DFT results

## non-crystalline In–Ga–Zn oxide with [In]:[Ga]:[Zn] = 1:4:1, O atom (neighbours Ga at 1.80 Å (which has 4 O), Zn at 1.89 Å (4 O), In at 2.19 Å (6 O); 3.69 Å from the defect) at interstitial H (charge -1; as H on metal; nearest metals Zn at 1.7 Å, In at 1.8 Å, Ga at 2.8 Å, Ga at 2.9 Å and Ga at 3.4 Å)
LAK ΔSCF on r2SCAN geometries results
remark: not checked against measurements; a learned potential made the glass; usually not the lowest form at this charge; without the cell's charged background, about 0.2 eV higher per unit of positive charge
O 1s core-level shift (CLS) from the mean O binding energy in the pristine film: -0.70 eV